DFT results

ZrTaW$_{4}$N$_{6}$ (P3m1, no. 156) by PBEsol → a-axis lattice constant 2.922 Å, c lattice constant 16.77 Å, mass per unit volume 14.62 g/cm³, ⟨d$_{NN}$⟩ 2.156 Å, smallest first-neighbour distance of tantalum 2.196 Å, longest Ta bond length in the first coordination shell 2.203 Å
ReMoO$_{6}$ (P4/mmm, no. 123), +2% biaxial strain in the (001) plane by PBE → V/N 14.3 Å3/atom
Cr$_{2}$As (P4/nmm, no. 129), +2% biaxial strain in the (001) plane by PBEsol (remark: doubtful) → net magnetic moment μ 0.00 μB/atom
GeSiO4 (Cmmm), -1.2% uniaxial strain along [001] by LDA → calculated direct gap E$_{g}$,dir 2.968 eV
Ba$_{2}$AuGaO$_{4}$ (P4/mmm, no. 123) by SevenNet-0 (machine-learned potential) → V/N 17.1 Å3/atom
niobium ditelluride, 2D sheet by LDA → ⟨d$_{NN}$⟩ 2.766 Å, vertical distance between the top and bottom atoms 3.711 Å, a-axis lattice constant 3.553 Å, average nearest-neighbor distance at the 6-coordinate Nb site 2.766 Å
GaAlP$_{2}$ (P$\bar{4}$m2, no. 115), +0.5% biaxial strain in the (001) plane by RPBE → V/N 21.7 Å3/atom
HfSi$_{2}$O$_{6}$ (C222, no. 21), on the lattice of GeSi2O6 by PBE → calculated direct gap E$_{g}$,dir 4.893 eV
PbCdSSe (Pmm2, no. 25) by PBEsol → E$_{form}$ -0.45 eV/atom
Ba$_{3}$Sn$_{2}$ (P4$_{3}$2$_{1}$2, no. 96), -0.5% uniaxial strain along [001] by mBJ (remark: doubtful: the k-points may have missed a band edge, or a crossing of bands) → electron effective mass 1.04 m_0
Al$_{4}$SbAs$_{3}$ (P$\bar{4}$3m, no. 215) by PBEsol → electron effective mass 0.14 m_0
MgCd$_{3}$Hg$_{3}$Te$_{7}$ (R3m, no. 160) by PBEsol → a-axis lattice constant 4.601 Å, c lattice constant 78.50 Å, mass per unit volume 6.427 g/cm³, ⟨d$_{NN}$⟩ 2.810 Å, smallest first-neighbour distance of mercury 2.817 Å, longest Hg bond length in the first coordination shell 2.830 Å
LiBiV2O7 (C2), -0.8% uniaxial strain along [001] by PBEsol (remark: doubtful) → electron effective mass 1.99 m_0
hafnium trisulfide (P2$_{1}$/m, no. 11) by PBE+D3(BJ) → electron effective mass 0.64 m_0
Pb$_{2}$Si$_{3}$CGe$_{4}$ (R3m, no. 160) by PET-MAD-S 1.6 (machine-learned potential) → E$_{form}$ 0.49 eV/atom
Cs$_{3}$LaBr$_{6}$ (Fm$\bar{3}$m, no. 225), on the lattice of Cs3YBr6 by r2SCAN (remark: doubtful) → harmonic mean of the directional hole effective masses 2.405 m_0